Computed values

When Mo(CH3)I3* → MoI3* + CH3* on Mo(110) is calculated with optB88-vdW//rev-vdW-DF2 (remark: the same calculation in rev-vdW-DF2 missed its lab check; DFT didn't follow the whole path; the saddle is mainly another motion than the bond's breaking; further bonds break past the saddle), the reaction barrier measured from the adsorbed reactant is 0.53 eV.
When the reaction Mo((CH3)3CN)2(NH)* → Mo((CH3)3CN)2* + NH* on Mo/N-terminated β-Mo2N(001) is calculated with r²SCAN+rVV10//rev-vdW-DF2 (remark: the same calculation in rev-vdW-DF2 missed its lab check), the reaction barrier measured from the adsorbed reactant is 1.21 eV.
When the reaction CH3CH2CH2* → CH3CHCH2* + H* on Ir(111) is calculated with RPBE//rev-vdW-DF2, the reaction barrier measured from the adsorbed reactant is 0.48 eV.
We ran rev-vdW-DF2 on transfer of CH3CH from adsorbed Ru(CH3CH) to the Ru(0001) surface, leaving a Ru adatom (remark: this method missed its lab check) and found that its reaction barrier measured from the adsorbed reactant is 0.32 eV.
We ran r²SCAN+rVV10//rev-vdW-DF2 on cleavage of hydrogen from surface-bound CNH, with CN and H both staying adsorbed, on Al3Ta(110) terminated by aluminum (remark: the same calculation in rev-vdW-DF2 missed its lab check) and found that its reaction barrier measured from the adsorbed reactant is 1.08 eV.
We ran optB88-vdW//rev-vdW-DF2 on the reaction Rh(CH2CHCHCH2)(Cp)* → Rh(Cp)* + CH2CHCHCH2* on Rh(111) (remark: the same calculation in rev-vdW-DF2 missed its lab check; DFT didn't follow the whole path) and found that its reaction barrier measured from the adsorbed reactant is 0.53 eV and its E_TS relative to the gas-phase reactant is -2.27 eV.
We ran RPBE//rev-vdW-DF2 on the reaction Ni(iPr-amd)2* → Ni(iPr-amd)* + iPr-amd* on Ni-terminated δ-Ni2Si(100) (axes b < a < c) (iPr-amd: N,N'-diisopropylacetamidinate) (remark: DFT didn't follow the whole path; the reactant is unbound in this method, so this means little) and found that its reaction barrier measured from the adsorbed reactant is 0.37 eV.
When cleavage of iodine from surface-bound SiI2CH3, with SiICH3 and I both staying adsorbed, on TaSi2(10-12) terminated by silicon is calculated with r²SCAN+rVV10//rev-vdW-DF2 (remark: the same calculation in rev-vdW-DF2 missed its lab check), the reaction barrier measured from the adsorbed reactant is 0.12 eV.
We ran rev-vdW-DF2 on cleavage of hydrogen from surface-bound CH2CHCH, with CHCHCH and H both staying adsorbed, on CoSi2(111) terminated by silicon (remark: this method missed its lab check) and found that its reaction barrier measured from the adsorbed reactant is 0.56 eV.
When the reaction cyclo[CH(SiI3)CHCHCHCH]* → cyclo[CH(SiI2)CHCHCHCH]* + I* on Ru/Si-terminated CsCl-type RuSi(110) is calculated with rev-vdW-DF2 (remark: this method missed its lab check), the reaction barrier measured from the adsorbed reactant is 0.10 eV and the E_TS relative to the gas-phase reactant is -1.50 eV.
When the formation of CHCHC* and C* from CCHCHC* on the Si/Ti termination of C54-TiSi2(131) (cell axes ordered a < b < c) is calculated with RPBE//rev-vdW-DF2 (remark: the saddle has no imaginary mode on a rigid slab; the barrier may be too low, as DFT didn't follow the whole path), the reaction barrier measured from the adsorbed reactant is 1.71 eV.
We ran RPBE//rev-vdW-DF2 on the decomposition of SiI2N(CH3)2* to N(CH3)2* + SiI2* on the Si-terminated (10-11) facet of hexagonal-phase MoSi2 (remark: the barrier may be too low, as DFT didn't follow the whole path) and found that its reaction barrier measured from the adsorbed reactant is 0.35 eV.
We ran r²SCAN+rVV10//rev-vdW-DF2 on cleavage of hydrogen from surface-bound SiH2Br2, with SiHBr2 and H both staying adsorbed, on NbSi2(10-12) terminated by silicon (remark: the same calculation in rev-vdW-DF2 missed its lab check; it probably has a faster way to split) and found that its reaction barrier measured from the adsorbed reactant is 0.01 eV and its E_TS relative to the gas-phase reactant is -1.03 eV.
When the reaction C2H5* → CH3* + CH2* on Al-terminated θ-CuAl2(001) is calculated with rev-vdW-DF2 (remark: this method missed its lab check), the reaction barrier measured from the adsorbed reactant is 1.72 eV.